Calculated properties

Q: What does WC give for tetragonal SnLiCa (I4/mmm, tetragonal)?
A: The cell volume per atom is 25.6 Å3/atom.